Calculated properties

At the r2SCAN+rVV10 level, Ce-doped monoclinic HfO₂ (P21/c) with 9.38% of cation sites substituted (fully relaxed, single Hf₂₉Ce₃O₆₄ SQS) (remark: not checked against measurements) shows an arithmetic mean of the Voigt and Reuss bulk moduli of 170 GPa and a Hill shear modulus, G_H of 91 GPa.
At the ωB97X-D3(BJ) level, the gas-phase silyl-transfer TS leading from the reactants Rh(CH₂CHCH₂)₃ and SiHCl₃ to the products Rh(CH₂CHCH₂)₂(SiCl₃) and CH₃CHCH₂ (on the singlet surface) shows an imaginary-mode wavenumber (magnitude) of 749 cm⁻¹, an additional inter-reactant Rh–H bond distance of 1.56 Å, a Rh-H Mayer bond order (extra bond between the reactants) of 0.51, an additional inter-reactant C–Si bond distance of 2.87 Å, a C-Si Mayer bond order (extra bond between the reactants) of 0.12 and a Hirshfeld charge of the first reactant fragment of 0.20 e.
According to optB88-vdW//r2SCAN+rVV10, the reaction [C3H9OSi]* + Hf(NMe2)4 → NMe2* + [C3H9OSi]Hf(NMe2)3* (Hf(NMe2)4 = tetrakis(dimethylamido)hafnium) at a full inhibitor layer of methoxytrimethylsilane (bound by SiMe3(OMe) → SiC4H11O* + ½ H2; 2.5 per nm²) on Ru(0001) (clean surface) (1.57 nm² of surface per supercell) (remark: not checked against measurements) has a ΔE, separated reactants → adsorbed products of 0.22 eV.
At the PBE0-D3(BJ)//ωB97X-D3(BJ) level, gaseous Ge(tBu)Cl3 (name: (tert-butyl)trichlorogermane) (remark: not checked against measurements) shows a vertical ionization energy of 10.10 eV, an IE_ad of 9.27 eV, an electron affinity E(optimized neutral) − E(optimized anion) of 1.24 eV and an E(neutral) − E(anion) at the anion's equilibrium geometry of 2.85 eV.
According to r2SCAN + defect scattering theory, B incorporated on the Ni sublattice in Ni1 Si2 (No. 225) (remark: not checked against measurements; the real crystal may never be dilute in its defects) has a residual resistivity per atomic percent in the dilute limit of 23.0 μΩ cm per at.%.
At the rev-vdW-DF2 level, the reaction Ni(CH2CHCH2)(Cp)* → Ni(CH2CHCH2)* + (Cp)* on Ni/Si-terminated NiSi(111) (remark: DFT didn't follow the whole path) shows a TS Ni···C distance (bond cleavage) of 2.12 Å, a ν‡ (magnitude of the imaginary frequency, fixed slab) of 106 cm⁻¹, a Q_ads^TS (Bader, net) of -0.63 e and a ZPE correction to the forward barrier of -0.05 eV.
At the r2SCAN+rVV10//rev-vdW-DF2 level, the reaction AlCpI* → AlI* + (Cp)* on Al/Ir-terminated IrAl(110) (remark: the same calculation in rev-vdW-DF2 missed its lab check; DFT didn't follow the whole path) shows an E_a from the adsorbed reactant of 1.04 eV.
According to r2SCAN+rVV10, a (111)-cut slab of cubic HfO₂ (P-43m) with 2 cationic layers and vacuum on both sides (without adsorbed species) (remark: not checked against measurements; the film left that phase as it relaxed, and what it became depends on the search; the k-mesh can miss a band edge) has a mean IE of the two faces of 7.19 eV, a mean electron affinity of the two faces of 2.18 eV and a calculated bandgap (counting any surface states) of 5.01 eV.